DFT-PBE run on cubic rubidium lead bromide (No. 221), at 6 GPa finished: hole effective mass (harmonic mean over directions) = 0.070 m0
SCAN run on PbZnTe2 (No. 115) finished: V/N = 36 Å^3/atom
DFT-r2SCAN run on potassium zirconate (No. 62), +4.5% shear strain between [001] and [010] finished: hole effective mass (harmonic mean over directions) = 2.433 m0, energy relative to the unstrained structure = 2.238 meV/atom, τ = 0.889 GPa
DFT-PBE run on Si5C4Ge (I-4) finished: hole effective mass (harmonic mean over directions) = 0.637 m0, modulus of rigidity (Hill average) = 139.3 GPa, polycrystalline Young's modulus (Hill) = 327.1 GPa, C11 = 322.7 GPa, C12 = 74.03 GPa
PBE+D3(BJ) run on SnTiI8 (P2) finished: computed Eg = 0.5 eV
DFT-PBEsol run on Mg4S2SeTe (Cmmm) finished: hole effective mass (harmonic mean over directions) = 0.345 m0
DFT-PBEsol run on NiPdRh4S8 (No. 216), +2.4% biaxial strain in the (001) plane finished: average DOS within approximately ±0.4 eV of the Fermi level = 0.631 states/eV per atom
PBE+D3(BJ) run on Al2SeS (P-6m2) finished: effective mass of electrons = 0.81 m0
PET-OMAD-S (machine-learned potential) run on Pb2SeTe (No. 123), -0.75% uniaxial strain along [110] (remark: without LO-TO splitting) finished: maximum zone-center phonon frequency (no LO-TO splitting) = 84 1/cm
DFT-PBEsol run on Y2SiGeO7 (No. 8) finished: V/N = 13 Å^3/atom
DFT-PBEsol run on Co2Ni2Al3 (No. 166) finished: lattice constant a = 2.649 Å, length of lattice vector c = 41.73 Å, D_calc = 6.212 g/cm³, average nearest-neighbour interatomic distance = 2.454 Å, longest Co–X distance (X = first-shell neighbor) = 2.649 Å
DFT-PBE run on Au2InSn (No. 123) finished: enthalpy of formation = -0.1 eV/atom
DFT-PBE run on Pt4Ni4GeSi7 (No. 6) finished: lattice constant a = 7.989 Å, b-axis lattice constant = 3.517 Å, length of lattice vector c = 8.022 Å, D_calc = 9.507 g/cm³, average nearest-neighbour interatomic distance = 2.353 Å, conventional unit-cell parameter β = 95.49 °
DFT (LDA) run on Sr2FeI6 (Fm-3m) finished: V/N = 31 Å^3/atom
SCAN run on RuCoNiAl6 (No. 156) finished: average DOS within approximately ±0.4 eV of the Fermi level = 0.488 states/eV per atom
Stillinger-Weber (force field) run on wurtzite cadmium sulfide (No. 186), +2% biaxial strain in the (0001) plane finished: energy relative to the unstrained structure = 8.288 meV/atom, average of the two in-plane principal stresses (tension taken as positive) = 2.602 GPa
HSE06@PBE run on Hf3ZrO8 (No. 111), +2.4% biaxial strain in the (001) plane finished: computed minimum direct energy gap = 6.012 eV
DFT (LDA) run on NbMoSSe3 (No. 156), +0.5% biaxial strain in the (0001) plane finished: average DOS within approximately ±0.2 eV of the Fermi level = 0.455 states/eV per atom
PET-OMat-S (machine-learned potential) run on InGa2Sb3 (P3m1) finished: V/N = 32 Å^3/atom
DFT-PBE run on RuPt2Ni (P4/mmm) (remark: doubtful) finished: mean Fermi velocity ⟨vF⟩ = 2.598 10⁵ m/s
DFT (LDA) run on CdZn3SSe3 (R3m), -1% uniaxial strain along [1-100] finished: V/N = 22 Å^3/atom
DFT-PBEsol run on Sc2AgSn (No. 216) finished: average DOS within approximately ±0.2 eV of the Fermi level = 1.675 states/eV per atom, mean Fermi velocity ⟨vF⟩ = 1.442 10⁵ m/s
DFT (LDA) run on NiCu (No. 65) finished: density of states at the Fermi energy = 0.745 states/eV per atom, mean Fermi velocity ⟨vF⟩ = 3.682 10⁵ m/s, ΔE relative to the CuPt-type structure = 54.09 meV/atom
DFT-PBE run on Y2MnAlO6 (No. 148), on the lattice of La2MnAlO6 finished: magnetic moment = 0.4 μB/atom